Simulation summary

compound; symmetry; theory; remark; highest phonon wavenumber at q = 0 (without LO–TO splitting) [1/cm]
Zn2Ti3O8; P4332; r²SCAN; without LO-TO splitting; 738
CsCu3S2; P-3m1; r2SCAN+rVV10; without LO-TO splitting; 435
LaAuO3; P21/m; r²SCAN; without LO-TO splitting; 627
Ag2(NO3)Cl; Pnma; r²SCAN; "has imaginary modes; without LO-TO splitting"; 1411
C12H26Cl2N2O2; P-1; r2SCAN+rVV10; without LO-TO splitting; 3409
KS3; P21/c; r2SCAN+rVV10; without LO-TO splitting; 509
PrZnSbO; P4/nmm; r²SCAN; without LO-TO splitting; 436
BaY2Se4; Pnma; r2SCAN+rVV10; without LO-TO splitting; 230
Cu2WS4; P-42m; r2SCAN+rVV10; without LO-TO splitting; 460
Na2Ti3O7; P21/m; r²SCAN; without LO-TO splitting; 910
Ba3Sb2O; Pbam; r2SCAN+rVV10; without LO-TO splitting; 312
BaRu2Xe5F22; Fmmm; r²SCAN; without LO-TO splitting; 657